DFT results

InGaNAs [Pmm2], -3% biaxial strain in the (100) plane by DFT (PBEsol) -> unit-cell parameter a 3.673 Å, b-axis length 3.738 Å, lattice parameter c 5.290 Å, density ρ 6.253 g/cc, average distance from each atom to its closest neighbor 2.169 Å, smallest first-neighbour distance of nitrogen 2.063 Å